Within r2SCAN meta-GGA, Mo migration by the interstitial mechanism in rutile GeO2 in P42/mnm (path: the lowest for long-range travel along one line, charge +2) (remark: a rival form or path lies close; the supercell may bias an open shell's anisotropy; not checked against measurements) is found to have a lowest eigenvalue of the saddle-point elastic dipole tensor relative to the orientation-averaged ground state (positive for lattice expansion) of -25.3 eV, an intermediate principal value of the saddle-point elastic dipole tensor relative to the orientation-averaged ground state (positive = expansive) of -10.3 eV and a largest principal value of the saddle-point elastic dipole tensor relative to the orientationally averaged ground-state dipole tensor (positive for lattice expansion) of 5.3 eV.